Simulation summary

ClF₃ adsorbate on monoclinic HfO₂(001) bearing 7.6 bridging F per nm² from fluorination, non-dissociative adsorption, θ = 0.95 nm⁻² | r²SCAN+rVV10 (remark: one of several forms of this termination; the surface is metastable, as it has a lower form; at best metastable, as a reacted form is lower in r2SCAN+rVV10) | shortest bond from adsorbate F to surface Hf: 2.24 Å | largest change in Cl-F bond length on adsorption: 0.141 Å